First-principles data

We ran DFT-r2SCAN on a neutral Pt-on-Mg antisite in Mg2PtPd3 (Cmmm) (36-atom cell) and found that its DOS within ~0.4 eV of E<sub>F</sub> is 0.523 states/eV per atom.
When Ti<sub>4</sub>Ru<sub>2</sub>Ir (P-1, triclinic) is calculated with DFT-HSE06, the DOS within ~0.4 eV of E<sub>F</sub> is 0.499 states/eV per atom.
We ran DFT-r2SCAN on a neutral interstitial B atom (B<sub>i</sub>) in HfTi<sub>2</sub>AlN (Cmcm, orthorhombic) (30 atoms per supercell) and found that its DOS within ~0.4 eV of E<sub>F</sub> is 0.509 states/eV per atom.
We ran DFT-r2SCAN on a neutral Ta vacancy in ScTaFe4 (F-43m) (24-atom cell) and found that its DOS within ~0.4 eV of E<sub>F</sub> is 0.694 states/eV per atom, its electron spin polarization in an energy window around E<sub>F</sub> is -26.99 %, its total spin moment per cell is 28.71 μB and its maximum local spin moment is 2.407 μB.
We ran HISS on Ag replacing Pd (Ag<sub>Pd</sub>) (site 1 of 2) in D022 Pd<sub>3</sub>In (substituted fraction x = 1/24) and found that its DOS within ~0.4 eV of E<sub>F</sub> is 0.238 states/eV per atom.
We ran TM on Sn replacing Ga (Sn<sub>Ga</sub>) in Ca<sub>2</sub>Ga<sub>2</sub>Al<sub>5</sub> (P4/mmm, tetragonal) (substituted fraction x = 1/8) and found that its DOS within ~0.4 eV of E<sub>F</sub> is 0.336 states/eV per atom.
We ran DFT (LDA) on bismuth at the aluminum position (next to 6 Al and 8 Ru) in Ru2Al3 (I4/mmm) (site fraction 1/15) and found that its DOS within ~0.4 eV of E<sub>F</sub> is 0.258 states/eV per atom.
When a neutral Zr vacancy (site 3 of 5) in Hf2Zr5C3N4 (Cm) (42-atom cell) is calculated with DFT-PBEsol, the DOS within ~0.4 eV of E<sub>F</sub> is 0.220 states/eV per atom.
We ran DFT (LDA) on TiRuSi (Pnma, orthorhombic) and found that its DOS within ~0.4 eV of E<sub>F</sub> is 0.606 states/eV per atom.
When PdAu<sub>2</sub>Sn<sub>2</sub> (C2/c, monoclinic) is calculated with HSE12s, the DOS within ~0.4 eV of E<sub>F</sub> is 0.306 states/eV per atom.
We ran DFT-PBEsol on Sc<sub>3</sub>Hf<sub>5</sub>N<sub>8</sub> (R-3m, rhombohedral) and found that its DOS within ~0.4 eV of E<sub>F</sub> is 0.252 states/eV per atom.
When Pb replacing Al (Pb<sub>Al</sub>) in Cu<sub>7</sub>Al (Fm-3m, cubic) (substituted fraction x = 1/4) is calculated with DFT-PBEsol, the DOS within ~0.4 eV of E<sub>F</sub> is 0.290 states/eV per atom.
When Mo replacing Ti (Mo<sub>Ti</sub>) (site 2 of 2) in Ti<sub>3</sub>GaO (Cmcm, orthorhombic) (substituted fraction x = 1/18) is calculated with DFT-PBEsol, the DOS within ~0.4 eV of E<sub>F</sub> is 0.659 states/eV per atom.
We ran DFT-HSE06 on BaAg<sub>12</sub> (C2/m, monoclinic) (remark: doubtful) and found that its DOS within ~0.4 eV of E<sub>F</sub> is 0.234 states/eV per atom.
We ran optB88-vdW on HfZr<sub>3</sub>Al<sub>2</sub>C<sub>2</sub> (P3m1, trigonal) and found that its DOS within ~0.4 eV of E<sub>F</sub> is 0.383 states/eV per atom.
We ran DFT-r2SCAN on Ru2Co5Cu5 (P3m1) and found that its DOS within ~0.4 eV of E<sub>F</sub> is 0.689 states/eV per atom, its electron spin polarization in an energy window around E<sub>F</sub> is -20.10 % and its maximum local spin moment is 1.924 μB.
When a neutral Ti vacancy in TiTaO4 (P21/c) (36-atom cell) is calculated with DFT-HSE06 (remark: doubtful: the run may have ended in a false, metastable or unconverged electronic or spin state), the DOS within ~0.4 eV of E<sub>F</sub> is 0.078 states/eV per atom, the electron spin polarization in an energy window around E<sub>F</sub> is 90.55 % and the maximum local spin moment is 0.681 μB.
When Ca2CoC2N2 (C2/c) is calculated with AM05, the DOS within ~0.4 eV of E<sub>F</sub> is 0.297 states/eV per atom.
We ran DFT-r2SCAN on a neutral Sr vacancy in SrAuF4 (I4/mcm) (24-atom cell) and found that its DOS within ~0.4 eV of E<sub>F</sub> is 0.456 states/eV per atom.
When a neutral missing Mg atom (V<sub>Mg</sub>) in MgPd<sub>4</sub>Sb (C2/m, monoclinic) (36 atoms per supercell) is calculated with DFT-HSE06, the DOS within ~0.4 eV of E<sub>F</sub> is 0.309 states/eV per atom.
When Fe replacing Mo (Fe<sub>Mo</sub>) (next to 7 Mo, 6 Nb and 1 V) in NbVMo<sub>3</sub> (C2/c, monoclinic) (substituted fraction x = 1/18) is calculated with SOGGA, the DOS within ~0.4 eV of E<sub>F</sub> is 0.652 states/eV per atom.
When Hf<sub>2</sub>WPt (Cmmm, orthorhombic) is calculated with DFT-PBEsol, the DOS within ~0.4 eV of E<sub>F</sub> is 0.648 states/eV per atom, the G<sub>H</sub> is 70.65 GPa, the Young's modulus (Voigt–Reuss–Hill average) is 189.1 GPa, the Hill-averaged Poisson ratio is 0.339, the polycrystalline P-wave velocity is 4.099 km/s and the transverse elastic wave velocity in the polycrystal is 2.025 km/s.
When Ni<sub>15</sub>AgB<sub>8</sub> (Imm2, orthorhombic) is calculated with DFT-HSE06, the DOS within ~0.4 eV of E<sub>F</sub> is 0.369 states/eV per atom.
We ran DFT-PBEsol on VPd<sub>2</sub>Zn (P4/mmm, tetragonal) and found that its DOS within ~0.4 eV of E<sub>F</sub> is 0.666 states/eV per atom.
When K8Na3Tl13 (R-3m) is calculated with HLE17, the DOS within ~0.4 eV of E<sub>F</sub> is 0.470 states/eV per atom.
We ran r2SCAN+D3(BJ) on Hf<sub>2</sub>ZrNbS<sub>8</sub> (P3m1, trigonal) and found that its DOS within ~0.4 eV of E<sub>F</sub> is 0.209 states/eV per atom.
We ran r2SCAN+rVV10 on a neutral missing In atom (V<sub>In</sub>) in Sc<sub>4</sub>Ru<sub>3</sub>In (P4/mmm, tetragonal) (32 atoms per supercell) and found that its DOS within ~0.4 eV of E<sub>F</sub> is 0.541 states/eV per atom.
We ran rVV10 on Bi replacing Te (Bi<sub>Te</sub>) in Sn<sub>3</sub>S<sub>3</sub>Se<sub>2</sub>Te (P1, triclinic) (substituted fraction x = 1/4) and found that its DOS within ~0.4 eV of E<sub>F</sub> is 0.254 states/eV per atom.
When Pt<sub>4</sub>NiAlCo<sub>4</sub> (Cmmm, orthorhombic) is calculated with DFT-r2SCAN, the DOS within ~0.4 eV of E<sub>F</sub> is 0.707 states/eV per atom, the electron spin polarization in an energy window around E<sub>F</sub> is -57.71 %, the G<sub>H</sub> is 94.84 GPa, the Young's modulus (Voigt–Reuss–Hill average) is 246.8 GPa, the maximum local spin moment is 2.200 μB and the Hill-averaged Poisson ratio is 0.301.
We ran HISS on a neutral missing P atom (V<sub>P</sub>) (8-fold site) in Zr<sub>3</sub>Pd<sub>4</sub>P<sub>4</sub> (Immm, orthorhombic) (33 atoms per supercell) and found that its DOS within ~0.4 eV of E<sub>F</sub> is 0.248 states/eV per atom.
When P replacing N (P<sub>N</sub>) (site 3 of 3) in Hf<sub>3</sub>Zr<sub>2</sub>TiN<sub>6</sub> (P-3m1, trigonal) (substituted fraction x = 1/24) is calculated with DFT-r2SCAN, the DOS within ~0.4 eV of E<sub>F</sub> is 0.318 states/eV per atom.
We ran GAM on Sr<sub>2</sub>PtPd<sub>3</sub>Si<sub>4</sub> (C222, orthorhombic) and found that its DOS within ~0.4 eV of E<sub>F</sub> is 0.475 states/eV per atom.